First-principles data

Crystal; Symmetry; System; Functional; Remark; κ_el (DMFT, PM phase, T = 600 K) [W/mK]
CoRu3; P-6m2; -; r²SCAN+DMFT at 600 K with a fixed double counting; with mostly assumed scattering; 87.1
Co3Pt; I4/mmm; u: 3.4, double counting: fixed, bands: r2scan, kelvin: 600; r²SCAN+DMFT at 600 K with U = 3.4 eV and a fixed double counting; with mostly assumed scattering; 66.2
TlNi4O8; I4/m; double counting: following, bands: r2scan, kelvin: 600; r²SCAN+DMFT at 600 K; with mostly assumed scattering; 7.5
Ni8Pd; I4/mmm; double counting: fixed, bands: r2scan, kelvin: 600; r²SCAN+DMFT at 600 K with a fixed double counting; with mostly assumed scattering; 74.1
Sc2Co; I4/mcm; double counting: fixed, bands: r2scan, kelvin: 600; r²SCAN+DMFT at 600 K with a fixed double counting; with mostly assumed scattering; 24.7